formula & method & remark & Schottky barrier height for electrons [eV] & Schottky barrier height for holes [eV] \\
\hline
Mo$_{3}$Ge(100)/SiO$_{2}$(001) (P4$_{1}$2$_{1}$2) interface & r2SCAN+rVV10 with HSE06 band edges & this method failed a lab check: a barrier's change between two metals on one substrate & 2.69 & 4.86 \\